Calculated properties

At the r²SCAN level, the Σ33 (118)[1-10] symmetric tilt grain boundary in bcc W (remark: this method missed its lab check) shows a specific grain boundary energy of 2.571 J m⁻² and an excess volume per unit interface area of 0.30 Å.
According to PBEsol, the asymmetric 103° grain boundary (1 3 -3)/(2 0 -3) in C54 TiSi2 (with a the shortest axis and c the longest) (remark: not checked against measurements) has a specific grain boundary energy of 1.17 J m⁻².
According to PBEsol, the Σ3 (11-1)_1/(-1-15)_2 ATGB (rotation axis [1-10]) in diamond-cubic Si (remark: not checked against measurements; a lower structure may exist) has an interfacial energy of the grain boundary of 0.618 J m⁻².
According to PBEsol, the rutile SnO2 (101)[010] symmetric tilt grain boundary (remark: not checked against measurements) has an interfacial energy of the grain boundary of 0.117 J m⁻².
At the RPBE level, the asymmetric 61.9° grain boundary (1 -5 5)/(-7 -1 1) (Σ17) in fcc Au (remark: not checked against measurements) shows a specific grain boundary energy of 0.23 J m⁻².
According to PBEsol, the asymmetric 101° grain boundary (-1 -2 0)/(0 2 1) in C49 ZrSi2 (remark: not checked against measurements) has a specific grain boundary energy of 1.01 J m⁻².
According to PBEsol, the Σ5 (310)[001] symmetric tilt grain boundary in rock-salt HfN (remark: not checked against measurements; a lower structure may exist) has an interfacial energy of the grain boundary of 2.006 J m⁻².
At the r²SCAN level, the Σ3 asymmetric tilt grain boundary in face-centred cubic copper that joins an (11-1) plane to an (-1-15) plane about the [1-10] tilt axis (remark: this method missed its lab check; a lower structure may exist) shows a specific grain boundary energy of 0.716 J m⁻² and an excess volume per unit interface area of 0.21 Å.
According to RPBE, the Σ11 (110) twist grain boundary in fcc Al (remark: the same calculation in r2SCAN missed its lab check) has an interfacial energy of the grain boundary of 0.514 J m⁻².
According to PBEsol, the bcc Ta Σ11[1-10](332) symmetric tilt GB (remark: the same calculation in r2SCAN missed its lab check) has an interfacial energy of the grain boundary of 1.274 J m⁻².
According to r²SCAN, the Σ3 asymmetric tilt grain boundary in face-centred cubic silver that joins an (22-1) plane to an (001) plane about the [1-10] tilt axis (remark: this method missed its lab check) has a specific grain boundary energy of 0.368 J m⁻² and an excess volume per unit interface area of 0.22 Å.
According to RPBE, the Σ13 (510)[001] symmetric tilt grain boundary in C11b MoSi2 (remark: not checked against measurements) has an interfacial energy of the grain boundary of 1.497 J m⁻².
According to r²SCAN, the Σ13 (320)[001] symmetric tilt grain boundary in diamond-cubic Ge (remark: not checked against measurements) has an interfacial energy of the grain boundary of 0.548 J m⁻² and an interfacial excess volume per unit area of 0.02 Å.
According to RPBE, the Σ49 (853)[-111] symmetric tilt grain boundary in fcc Rh (remark: the same calculation in r2SCAN missed its lab check) has an interfacial energy of the grain boundary of 1.299 J m⁻².
According to r²SCAN, the Σ3 (110) twist grain boundary in diamond-cubic C (remark: not checked against measurements) has an interfacial energy of the grain boundary of 4.327 J m⁻² and an interfacial excess volume per unit area of 0.10 Å.
According to r²SCAN, the Σ13 (320) twin boundary in B20 CoSi (remark: not checked against measurements; r2SCAN probably overstates its magnetism) has an interfacial energy of the grain boundary of 1.446 J m⁻² and an interfacial excess volume per unit area of 0.26 Å.
According to PBEsol, the Σ27 (552)[1-10] symmetric tilt grain boundary in bcc Nb (remark: the same calculation in r2SCAN missed its lab check) has an interfacial energy of the grain boundary of 1.312 J m⁻².
At the PBEsol level, the Σ9 (114)[1-10] symmetric tilt grain boundary in rock-salt ZrN (remark: not checked against measurements) shows an interfacial energy of the grain boundary of 2.710 J m⁻².
According to PBEsol, the asymmetric 46.4° grain boundary (12 -11 5)/(16 -3 -5) (Σ29) in fcc Ir (remark: not checked against measurements) has a specific grain boundary energy of 2.07 J m⁻².
At the RPBE level, the asymmetric 75° grain boundary (1 -4 2)/(-1 0 6) in L10 TiAl (remark: not checked against measurements; sensitive to the k-points) shows a specific grain boundary energy of 1.16 J m⁻².
According to r²SCAN, the asymmetric 85° GB in hcp Ru with (1 -1 0 1) of one grain parallel to (-5 6 -1 -7) of the other (remark: not checked against measurements) has a specific grain boundary energy of 1.87 J m⁻².
At the r²SCAN level, the asymmetric (7 -5 10)/(3 -1 22) grain boundary with a misorientation of 64° in C11b WSi2 (remark: not checked against measurements; a lower structure may exist) shows a specific grain boundary energy of 2.43 J m⁻².
At the RPBE level, the asymmetric 40.5° grain boundary (5 -14 3)/(-5 -13 6) (Σ23) in fluorite CoSi2 (remark: not checked against measurements; a lower structure may exist; may depend on the cell's size) shows a specific grain boundary energy of 1.16 J m⁻².
According to PBEsol, the (213) twin in MnP-type NiSi (remark: not checked against measurements) has an interfacial energy of the grain boundary of 0.760 J m⁻².
According to RPBE, the (31-42) twin boundary of hexagonal close-packed Re (remark: the same calculation in r2SCAN missed its lab check; may depend on the cell's size) has an interfacial energy of the grain boundary of 1.690 J m⁻².
According to PBEsol, the Σ11 (332)[1-10] symmetric tilt grain boundary in CsCl-type RuAl (remark: not checked against measurements) has an interfacial energy of the grain boundary of 1.270 J m⁻².
According to r²SCAN, the (-211) twin boundary in monoclinic HfO2 (remark: not checked against measurements) has an interfacial energy of the grain boundary of 1.454 J m⁻² and an interfacial excess volume per unit area of 0.30 Å.
At the RPBE level, the Σ = 33 (225)[1-10] symmetrical tilt GB in CsCl-type IrAl (remark: not checked against measurements) shows an interfacial energy of the grain boundary of 1.164 J m⁻².
At the RPBE level, the (32-54) twin in WC-type MoP (remark: not checked against measurements) shows an interfacial energy of the grain boundary of 1.638 J m⁻².
According to r²SCAN, the Σ = 3 (11-1)_1/(-1-15)_2 asymmetrical [1-10] tilt boundary in b.c.c. molybdenum (remark: this method missed its lab check) has a specific grain boundary energy of 1.083 J m⁻² and an excess volume per unit interface area of 0.10 Å.
According to r²SCAN, the Σ3 (11-1)/(-1-15)[1-10] asymmetric tilt grain boundary in L12 Al3Sc (remark: not checked against measurements) has a specific grain boundary energy of 0.876 J m⁻² and an excess volume per unit interface area of 0.40 Å.
At the RPBE level, the Σ17 (530)[001] symmetric tilt grain boundary in bcc Fe (remark: the same calculation in r2SCAN missed its lab check) shows an interfacial energy of the grain boundary of 1.478 J m⁻².